DFT results

With HSE, we obtain for Cs2K2CdP2 (space group R-3m) a calculated least direct gap of 1.62 eV.
Calculations on BaYAgSe3 (space group Cmcm) with r2SCAN+rVV10 yield a calculated least direct gap of 1.92 eV.
Calculations on KNbO2 (space group P6_3/mmc) with HSE yield a calculated least direct gap of 2.25 eV.
Calculations on RbNdO2 (space group R-3m) with HSE (remark: 4f levels left out) yield a calculated least direct gap of 4.86 eV.